## β-gallium sesquioxide (C2/m), Ga vacancy neighboring a Ti-on-Ga substitution, charge 0, spin 1, on the Ga site with 4 O at a mean 1.84 Å and the Ga site with 4 O at a mean 1.84 Å, about C2h symmetry, nucleus: Ti with 6 O at 1.96 to 1.97 Å, part of the defect, 3.71 Å from the atom with the most spin
HSE06 results
Voronoi atomic spin population ρ: -0.001 electrons
atomic d spin population ρ<sub>d</sub> (PAW sphere): -0.001 electrons